DFT results

a vacuum-separated HfO2 (111) slab containing 6 cation layers and constructed from the monoclinic structure (space group P21/c) (bare, doped with 2 N for O and 1 O vacancy per 49 Å² cell, dopants in the second cation layer) was studied in r²SCAN+rVV10 (remark: not checked against measurements; includes a lasting rearrangement of the host; includes a move of the O vacancy to the surface), where its mean count of cations coordinating N equals 4, its avg. bond length (N) equals 2.140 Å, its average q_Bader(N) equals -1.70 e, its shortest N–N distance equals 2.75 Å, its closest N-to-O-vacancy distance equals 3.68 Å and its mean per-bond change in bond vector at large distances from the dopants equals 0.01 Å.